Simulation summary

the gas-phase dissociative ionization e⁻ + HfCl(NMe2)2 → Hf(NMe2)2 + Cl⁺ + 2 e⁻ was studied in PBE0-D3(BJ)//ωB97X-D3(BJ) (remark: not checked against measurements), where its E_th (thermochemical, 0 K) equals 18.28 eV.
Si-terminated IrSi(011) with one Si atom in the surface plane replaced by Zn (axes b < a < c) was studied in RPBE on rescaled rev-vdW-DF2 geometries (remark: the same calculation in rev-vdW-DF2 missed its lab check on pure metals), where its reaction energy ΔE for host + Zn(s) → Zn-substituted host + Si(s) equals 0.85 eV and its segregation energy E_seg with respect to the same type of site at a depth of 4.5 Å (negative if this site is favoured) equals -0.87 eV.
wurtzite GaN with Y on 25% of the cation sites (stress-free, one quasi-random Ga36Y12N48 cell, single domain) was studied in r²SCAN (remark: not checked against measurements), where its piezoelectric constant e33 equals 1.59 C/m², its piezoelectric constant e31 equals -0.62 C/m², its piezoelectric constant e15 equals -0.33 C/m² and its thin-film piezoelectric stress constant e31,f (clamped) equals -1.34 C/m².
OH⁻-mediated B–O bond scission in the B2O3 model cluster B(OH)2-OB(OH)2 in water (3 further explicit waters, etchant at 1 mol/L, an alternative to the lowest path found, associative path) was studied in PBE0-D3(BJ)/SMD//B3LYP-D4 (remark: this method missed its lab check), where its overall free-energy barrier ΔG‡ (25 °C, largest climb from the reactants or any earlier minimum) equals 49.3 kJ mol⁻¹.
Within transition-state theory on rev-vdW-DF2//r2SCAN+rVV10, tetrakis(ethylmethylamido)hafnium adsorbed on a full inhibitor layer of butylphosphonic acid (bound by BuPO3H2 + OH* → PC4H10O3* + H2O; 3.3 per nm²), less one molecule per cell, on amorphous HfO2 with 6.7 OH per nm² (1.19 nm² cell) (remark: not checked against measurements; one patch of a glass that a learned potential made; with estimated vibrations) is found to have an Arrhenius activation energy of molecular desorption at 250 °C of 1.16 eV, a common logarithm of k_des in s⁻¹ for the molecularly adsorbed species leaving intact at 150 °C of 6.7, a common logarithm of k_des in s⁻¹ for the molecularly adsorbed species leaving intact at 250 °C of 9.3 and a common logarithm of k_des in s⁻¹ for the molecularly adsorbed species leaving intact at 350 °C of 11.1.
wz-AlN with a cation-site In concentration of 25% (stress-free, one quasi-random Al36In12N48 cell, lowest unconstrained path found for polarization reversal in 48 formula units) was studied in r2SCAN+rVV10, where its volume per cation site at the transition state equals 23.39 Å³, its c/a ratio at the saddle point equals 1.614 and its calculated VBM–CBM gap (at the transition state) equals 2.62 eV.
Within optB88-vdW//rev-vdW-DF2, the reaction BH3* → BH2* + H* on Ru(0001) precovered with 2.5 acac per nm² (1.59 nm² cell, acac: acetylacetonate) (remark: the same calculation in rev-vdW-DF2 missed its lab check on clean surfaces' barriers; any barrier to entering the layer is left out; the top lies below the separated reactants or products) is found to have a transition-state energy relative to the gas-phase reactant of -2.47 eV.
Within GGA-PBEsol, the band of the O-H stretch of hydrogen-bonded OH bonded to Si (one mode per cell) at the reacting site before the step O-H* + O-Hf(NEtMe)3* → (O)2Hf(NEtMe)2* + HNEtMe (earlier: Hf(NEtMe)4 binds at O-H and loses NEtMe as HNEtMe) on a-SiO2 (4.1 OH/nm²) (1.5 nm² cell) (remark: such values missed their lab check in r2SCAN+rVV10; one small patch, and a learned potential made the glass) is found to have a vibrational frequency in the harmonic approximation of 2784 cm-1.
Within rev-vdW-DF2, Hf(CH3O)(MeCp)2(CH3)(NH2) adsorbed on Hf/N-terminated HfN(100) (remark: this method missed its lab check; the program warned about an electronic state; some starts fell apart, so it may be short-lived) is found to have a formation energy relative to Hf(s), CH4(g), H2O(g), NH3(g) and H2(g) of 8.34 eV.
Within PBEsol + Boltzmann transport with a constant mean free path, hexagonal Re2C in P63/mmc, hexagonal (r2SCAN structure) (remark: the same calculation in r2SCAN missed its lab check; so anisotropic that a polycrystal's value can lie far from the mean) is found to have an ordinary R_H (B ∥ a, B → 0, 295 K) of 0.631 ×10⁻¹⁰ m³/C, a low-field ordinary Hall coeff. (295 K, B ∥ c, n-type negative) of -2.12 ×10⁻¹⁰ m³/C and an orientation-averaged normal Hall coefficient at 295 K (low field, negative for n-type conduction) of -0.285 ×10⁻¹⁰ m³/C.
Within B3LYP-D4/C-PCM, the third intermediate in the aqueous oxidation of the Ge-Si bond of Ge(SiH3)(OH)2-SiH3 (a cluster model of SiGe) by H2O2 with F⁻ (3 further explicit waters, etchant at 1 mol/L, its parts already together, multistep oxidation; at this point: with the bond broken and nothing in its place) is found to have a distance between the central Ge and the leaving Si of 5.424 Å.
the reaction CH2CCH2* → CH2CCH* + H* on Si-terminated NiSi2(111) was studied in harmonic transition-state theory on rev-vdW-DF2 (remark: this method missed its lab check on barriers), where its log10 of the rate constant of the forward reaction in s⁻¹ at 200 °C equals -2.0, its log10 of the rate constant of the forward reaction in s⁻¹ at 300 °C equals 0.6, its log10 of the rate constant of the forward reaction in s⁻¹ at 400 °C equals 2.5, its log10 of the backward rate constant in site⁻¹ s⁻¹ at 300 °C and unit coverages equals 6.3 and its log10 of the reaction probability per gas-surface collision at 300 °C equals -0.5.
the gas-phase electron-impact dissociative ionization e + GeH2FCl → GeH2Cl⁺ + F + 2e was studied in r2SCAN-D4//ωB97X-D3(BJ) (remark: not checked against measurements), where its E_th (thermochemical, 0 K) equals 13.41 eV.
the ionizing collision of an electron with a free GaH(NH2) molecule producing Ga(NH2) + H⁺ + 2e was studied in B2GP-PLYP-D3(BJ)//ωB97X-D3(BJ) (remark: not checked against measurements), where its E_th (thermochemical, 0 K) equals 14.82 eV.
Within r2SCAN+rVV10, wurtzite AlN with Ca on 4.17% of the cation sites and V on 2.08% of the cation sites (stress-free, one quasi-random Al45Ca2VN48 cell) is found to have an ε_⊥^S (static, E ⊥ c) of 8.37 and a static dielectric constant along c at fixed strain of 10.00.
The reaction N-H* + HfCpCl3 → N-Hf(C5H5)Cl2* + HCl (HfCpCl3 = trichloro(cyclopentadienyl)hafnium) on AlN(0001) with 75% of the surface Al atoms bearing NH2 and 25% bearing NH3 (1.00 nm² cell, gas at 10 Pa) was studied in transition-state theory on ωB97M-V//r2SCAN+rVV10 (remark: r2SCAN+rVV10 missed its lab check on sticking probabilities; the adsorbed by-product has given its proton to another atom; the polar slab has an unscreened field), where its log10(k_rev/s⁻¹) at 250 °C equals 9.3.
Ga-doped zinc-blende Al0.75Sc0.25N (33.3% of cations replaced) (stress-free, one quasi-random Al20Ga16Sc12N48 cell) was studied in r2SCAN+rVV10 (remark: the same calculation in HSE06 missed its lab check), where its calculated VBM–CBM gap (counting any defect levels) equals 3.44 eV.
Within PBE0-D3(BJ)//ωB97X-D3(BJ), gaseous AlBr3(SMe2) (name: tribromo(dimethyl sulfide)aluminium) (remark: not checked against measurements) is found to have a vertical ionisation energy (VIE) of 9.53 eV, an adiabatic ionization energy of 9.20 eV, an adiabatic electron affinity (AEA) with the anion as a loose complex of fragments of 1.14 eV and a vertical detachment energy (VDE) of the anion as a loosely bound fragment complex of 4.73 eV.
Within RPBE//rev-vdW-DF2, CH2NH* → CHNH* + H* on the Si-terminated tetragonal MoSi2(112) surface (remark: not checked against measurements) is found to have an energy of reaction with all species adsorbed separately of 0.40 eV.
gaseous MoOBr4⁻ (doublet, anion of: tetrabromooxomolybdenum) was studied in ωB97X-D3(BJ), where its E_ZPE equals 0.191 eV, its minimum harmonic frequency ω_min equals 27 cm-1 and its max. harmonic vib. freq. equals 1119 cm-1.
A V_C-Cl_C pair in 4H-silicon carbide (on the hexagonal site of C and the hexagonal site of C, net spin 0 μB at charge +1 and 1 μB at charge 0) was studied in HISS (remark: such values missed their lab check), where its ΔE_rel at q = +1, initial geometry q = 0 equals 0.82 eV, its Huang–Rhys factor in charge state +1, starting from the geometry of charge state 0 equals 14, its effective mode energy in charge state +1, one-dimensional +1/0 configuration coordinate equals 54 meV, its ΔE_rel at q = 0, initial geometry q = +1 equals 0.58 eV, its Huang–Rhys factor in charge state 0, starting from the geometry of charge state +1 equals 11 and its effective mode energy in charge state 0, one-dimensional +1/0 configuration coordinate equals 50 meV.
Within ωB97M-V/SMD//B3LYP-D4 with no outer waters, aqueous [Zr(C2H3O2)(OH)4(H2O)]⁻ (distorted octahedral, singlet, ligand bound by 1 carboxyl O; ligand, in any protonation state: acetate) is found to have a Zr–ligand Wiberg bond order (carboxyl O donor) of 0.39, a minimum zirconium–hydroxide Wiberg bond index of 0.73, a max. WBI(Zr–OH) of 0.80 and a Zr–OH2 Wiberg bond index of 0.26.
Within r2SCAN on r2SCAN+rVV10 geometries, a free-standing (10-10) film of 12 cation layers cut from α (corundum, R-3c) Al2O3 (indexed on a 4.8 × 4.8 × 13.0 Å cell, with 3 H2O taken up on each face per 62 Å² cell) (remark: not checked against measurements) is found to have an E − E(bulk R-3c corundum + free H2O) at 0 K of 129.9 meV per cation.
a free-standing (101) film of 6 cation layers cut from polar orthorhombic (Pca21) ZrO2 (polar axis c, bare) was studied in PBEsol in Quantum ESPRESSO on r2SCAN+rVV10 geometries (remark: not checked against measurements; includes the effect of the field from its faces' net charge; it may have no barrier to the lower form; only metastable), where its slab energy in excess of the bulk crystal divided by the total area of both surfaces equals 1.714 J/m^2.